| Formula | Symmetry | Theory | Remark | Result |
|---|---|---|---|---|
| MgNi4O6(130) surface | Cmcm, no. 63 | r²SCAN | - | surface energy σ 1.01 J m-2 |
| AgMn4O8 | I4/m | r²SCAN | - | E_f -1.84 eV/atom |
| NaAg3TiSe4 | P-43m, no. 215 | r²SCAN+rVV10 | - | E_f -0.71 eV/atom |
| NaCa8SmTi10Si10O50 | P1, no. 1 | r²SCAN | 4f levels left out | calculated energy band gap 3.47 eV |
| Pd5SnP | P4/mmm, no. 123 | r²SCAN | - | volume per atom 15.6 Å³ per atom |
| HfPtZn | Pnma, no. 62 | PBEsol | - | K_0 158 GPa |
| MgZn3O4 | Cm, no. 8 | r²SCAN+rVV10 | - | volume per atom 11.7 Å³ per atom |
| Ti2Ta2In(01-15) surface | R-3m, no. 166 | r²SCAN | - | electron work function 4.30 eV |